Calculated properties

monoclinic zirconium dioxide (#14), Nb(Zr)–Si(Zr) complex, q = 0, S = 1/2, approximately C1 symmetry by hybrid DFT (HSE06) -> total net spin on niobium atoms 0.75 electrons, total net spin on oxygen atoms 0.19 electrons, total net spin on silicon atoms 0.00 electrons, total net spin on zirconium atoms 0.06 electrons